r²SCAN with the gap of HSE06, with independent particles predicts that Ba3Cr2O8 (space group R-3m) has a film k at 365 nm of 0.02 and a film RI at 365 nm of 2.01.